Simulation summary

rev-vdW-DF2 gives HfTiS4 (P-3m1) (m/n superlattice, m = 2, n = 2) a formation energy from the elements of -1.4 eV/atom.